HfIr2Sc in #225 by HSE06 → DOS within ~0.2 eV of EF 0.526 states/eV per atom, Fermi-surface average of vF 7.798 10⁵ m/s
Co3Rh2 in #69, at p = 2.5 GPa by r²SCAN → DOS within ~0.2 eV of EF 1.102 states/eV per atom, spin polarisation in the vicinity of the Fermi level -50.39 %, largest atomic spin magnetic moment 2.055 μB
SbGaSe2Te in #160 by rev-vdW-DF2 (remark: doubtful: the average over energy may be far from the value at the Fermi level itself, and can even change the other way) → DOS within ~0.2 eV of EF 0.327 states/eV per atom
Ru3WNbV in #99 by optB88-vdW → DOS within ~0.2 eV of EF 0.966 states/eV per atom
MnTiSb2 in P-3m1, on the lattice of MnHfSb2 by AM05 → DOS within ~0.2 eV of EF 0.648 states/eV per atom, Fermi-surface average of vF 3.752 10⁵ m/s, spin polarisation in the vicinity of the Fermi level -0.95 %, largest atomic spin magnetic moment 3.692 μB
HfTa2SiC4 in P3m1, on the lattice of HfTi2SiC4 by r2SCAN-L → DOS within ~0.2 eV of EF 0.180 states/eV per atom
CrVB2 in #38, ε_biax = +2.25% in the (001) plane, all other strains zero by revTPSS → DOS within ~0.2 eV of EF 0.588 states/eV per atom, Fermi-surface average of vF 3.343 10⁵ m/s
InIr2Ta in #123, same cell size and shape as TaCo2In by r²SCAN → DOS within ~0.2 eV of EF 1.066 states/eV per atom, Fermi-surface average of vF 3.212 10⁵ m/s
Mg6ZnAl in P4/mmm by LDA → DOS within ~0.2 eV of EF 0.392 states/eV per atom
TiSiP in #129 by GAM → DOS within ~0.2 eV of EF 0.362 states/eV per atom
AlRhIrMg in #216, ε_biax = +2% in the (001) plane by WC → DOS within ~0.2 eV of EF 0.278 states/eV per atom, Fermi-surface average of vF 8.936 10⁵ m/s
Ti3SiB in #63, at p = 6 GPa by r²SCAN → DOS within ~0.2 eV of EF 0.624 states/eV per atom